{"formula": "Bi2O2Se", "sg": "I4/mmm", "case": "+2.25% shear strain between [001] and [100]", "xc": "vdW-DF2", "calculated band gap [eV]": 0.22}
{"formula": "MoAgCl₆", "sg": "R-3", "case": "+1% uniaxial strain along [1-100]", "xc": "PBEsol+DMFT", "largest lasting moment of a d shell in the paramagnet [μB]": 0.942, "largest instantaneous moment of a d shell [μB]": 1.881, "mass enhancement of the quasiparticles": 1.664}
{"formula": "Ca₄Zn₂As₂BiSb", "sg": "Cm", "xc": "HSE06", "calculated smallest direct gap [eV]": 0.958}
{"formula": "HfRh₄In₂Si", "sg": "P4/mmm", "case": "+1% biaxial strain in the (001) plane", "xc": "r2SCAN", "lattice constant a [Å]": 4.320, "lattice constant c [Å]": 6.748, "density [g/cm³]": 11.18, "mean distance to the nearest neighbour [Å]": 2.702, "shortest distance from Hf to its first shell of neighbours [Å]": 2.825, "longest distance from Hf to its first shell of neighbours [Å]": 3.055}
{"formula": "Tl₂TaSCl₅", "sg": "I4mm", "xc": "r2SCAN", "hole mass (harmonic mean over directions) [m_e]": 1.141}
{"formula": "TiSn2S6", "sg": "P-31m", "xc": "rev-vdW-DF2", "formation energy [eV/atom]": -0.75}
{"formula": "low-temperature orthorhombic La₂CuO₄", "case": "-1% biaxial strain in the (001) plane", "xc": "WC", "density of states within about 0.4 eV of the Fermi level [states/eV per atom]": 0.171}
{"formula": "CdZn2Te3", "sg": "P3m1", "xc": "Stillinger-Weber (force field)", "shear modulus (Hill average) [GPa]": 20.64, "Young's modulus (Hill average) [GPa]": 54.40, "elastic constant C11 [GPa]": 84.83, "elastic constant C12 [GPa]": 37.77, "elastic constant C13 [GPa]": 32.15, "elastic constant C33 [GPa]": 75.86}
{"formula": "C₁₀H₇F₂NO₃S", "sg": "P-1", "xc": "rVV10", "volume [Å³/atom]": 10.9}
{"formula": "Pb₂ScBiO₆", "sg": "R-3", "xc": "optB88-vdW", "calculated band gap [eV]": 1.61}
{"formula": "SnGe₅S₆", "sg": "P2/m", "xc": "PET-OMat-S (machine-learned potential)", "remark": "without LO-TO splitting", "highest zone-center phonon [cm-1]": 241}
{"formula": "MgNa₂SnTe₄", "sg": "I-4", "xc": "PET-OMat-S (machine-learned potential)", "remark": "doubtful: it relaxed to a cell whose proportions differ from the given one's by over 8%", "shear modulus (Hill average) [GPa]": 6.08, "Young's modulus (Hill average) [GPa]": 16.55, "elastic constant C11 [GPa]": 30.95, "elastic constant C12 [GPa]": 18.22, "elastic constant C13 [GPa]": 17.25, "elastic constant C33 [GPa]": 19.06}
{"formula": "In₃GaAs₄", "sg": "Amm2", "case": "+4.5% biaxial strain in the (001) plane", "xc": "PBEsol", "energy relative to the unstrained cell [meV/atom]": 31.19, "mean in-plane stress, positive in tension [GPa]": 3.793}
{"formula": "BaLi₄Sb₂", "sg": "R-3m", "xc": "r2SCAN", "volume [Å³/atom]": 24.8}
{"formula": "TiSi₃C₄", "sg": "Amm2", "xc": "LDA", "calculated smallest direct gap [eV]": 1.611}
{"formula": "W₃VS₈", "sg": "P-6m2", "case": "on the lattice of W3VSe8", "xc": "r2SCAN+rVV10", "magnetic moment [μB/atom]": 0.09}
{"formula": "Co3Si", "sg": "Pm-3m", "case": "spins alternating (111) planes", "xc": "r2SCAN", "magnetic moment [μB/atom]": 0.00}
{"formula": "FeNiSn", "sg": "F-43m", "xc": "WC", "density of states within about 0.2 eV of the Fermi level [states/eV per atom]": 1.707, "mean Fermi velocity [10⁵ m/s]": 1.766, "spin polarisation near the Fermi level [%]": -76.05, "largest spin moment on one atom [μB]": 2.822}
{"formula": "Pd₂AuTe₆", "sg": "P-31c", "xc": "HISS", "remark": "doubtful: it includes the strain energy of another functional's geometry", "energy relative to the P-31m order with 67% unlike pairs [meV/atom]": 4.494}
{"formula": "Pt₂VMo₂Se₁₀", "sg": "P-3m1", "xc": "rVV10", "density of states within about 0.4 eV of the Fermi level [states/eV per atom]": 0.562, "spin polarisation near the Fermi level [%]": 23.81, "largest spin moment on one atom [μB]": 1.306}
{"formula": "beta-PbO2", "sg": "P42/mnm", "case": "+0.5% biaxial strain in the (110) plane", "xc": "SCAN+rVV10", "energy relative to the unstrained cell [meV/atom]": 0.421, "mean in-plane stress, positive in tension [GPa]": 1.949}
{"formula": "CO₂ phase III", "case": "-1.2% uniaxial strain along [100]", "xc": "GLLB-SC", "calculated band gap [eV]": 11.25}
{"formula": "Ti₅Ir₃", "sg": "Im-3m", "xc": "HSE06", "Poisson's ratio (Hill average)": 0.350, "longitudinal speed of sound in a polycrystal [km/s]": 5.264, "transverse speed of sound in a polycrystal [km/s]": 2.529, "elastic Debye temperature [K]": 344.7}
{"formula": "C₂₈H₁₄O₆", "sg": "P2₁/c", "case": "at 2 GPa", "xc": "MVS", "hole mass (harmonic mean over directions) [m_e]": 2.243}
{"formula": "Nb₃VAu₂", "sg": "P1", "xc": "PET-MAD-S 1.6 (machine-learned potential)", "lowest optical phonon at the zone centre (negative if imaginary) [cm⁻¹]": 45.66}
{"formula": "TiCuB", "sg": "Cmcm", "xc": "PBEsol", "formation energy [eV/atom]": -0.64}
{"formula": "Mo3Se2S2Te2", "sg": "Cm", "xc": "TASK", "calculated smallest direct gap [eV]": 1.457}
{"formula": "Gd₂Zn₂In", "sg": "P4/mbm", "xc": "MACE-MPA-0 (machine-learned potential)", "remark": "without LO-TO splitting", "highest zone-center phonon [cm-1]": 175}
{"formula": "Ba₂CoZnN₂", "sg": "Pmmm", "xc": "PET-OMat-S (machine-learned potential)", "shear modulus (Hill average) [GPa]": 33.40, "Young's modulus (Hill average) [GPa]": 86.54, "highest zone-centre vibration of the computed cell [cm⁻¹]": 698.9, "Poisson's ratio (Hill average)": 0.296, "longitudinal speed of sound in a polycrystal [km/s]": 4.450, "transverse speed of sound in a polycrystal [km/s]": 2.397}
{"formula": "HfWV2Si4", "sg": "Pmm2", "xc": "PBEsol", "bulk modulus [GPa]": 178}
{"formula": "Ge4Zn2O4Br3Cl", "sg": "P1", "case": "at 4 GPa", "xc": "GW (G₀W₀@HSE06)", "calculated smallest direct gap [eV]": 3.583}
{"formula": "Mg₂CdO₃", "sg": "P2/m", "xc": "r2SCAN", "lattice constant a [Å]": 5.414, "lattice constant b [Å]": 3.110, "lattice constant c [Å]": 7.673, "density [g/cm³]": 5.373, "mean distance to the nearest neighbour [Å]": 2.169, "β of the conventional cell [°]": 90.12}